Computed values

Ag2GeSTe2 [No. 36], (010) face, 10.9 Å thick film by r2SCAN+SOC (remark: doubtful: it includes the strain energy of another functional's geometry) -> surface energy per unit area 0.2 J/m²
cesium thallium copper chloride (CsTlCu2Cl4) [No. 23], (100) face, 11.1 Å thick film by DFT-PBEsol -> surface energy per unit area 0.1 J/m²
Sr2NH [No. 166], (10-10) face, 5.4 Å thick film by WC (remark: doubtful: it includes the strain energy of another functional's geometry) -> surface energy per unit area 0.9 J/m²
GeSi3C [No. 166], (11-20) face, 7.2 Å thick film by DFT-r2SCAN -> surface energy per unit area 1.2 J/m²
rhodium iridium telluride (RhIr2Te6) [No. 12], (100) face, 10.0 Å thick film by DFT-HSE06 (remark: doubtful: it includes the strain energy of another functional's geometry) -> surface energy per unit area 0.6 J/m²
CaRhBi2 [P4/nmm], (100) surface, 6.8 Å film by MACE-MPA-0 (machine-learned potential) -> surface energy per unit area 0.5 J/m²
MoMn2Ga intermetallic [No. 225], (110) face, 4.1 Å thick film by r2SCAN+SOC (remark: doubtful) -> surface energy per unit area 1.7 J/m²
PtPd intermetallic [No. 187], (11-20) face, 9.5 Å thick film by DFT (LDA) (remark: doubtful: it includes the strain energy of another functional's geometry) -> surface energy per unit area 2.4 J/m²
BaAuIn3 [I4mm], (100) surface, 4.7 Å film by DFT-PBEsol -> surface energy per unit area 0.7 J/m²
tantalum vanadium oxide (TaVO5) [No. 85], (100) face, 3.4 Å thick film by WC (remark: doubtful: it includes the strain energy of another functional's geometry) -> surface energy per unit area 1.6 J/m²
ZrTa2SiC4 [No. 156], (11-20) face, 8.4 Å thick film by PET-OMat-S (machine-learned potential) -> surface energy per unit area 1.6 J/m²
InAl2BAs4 [R3m], (11-20) surface, 7.9 Å film by DFT-r2SCAN -> surface energy per unit area 0.5 J/m²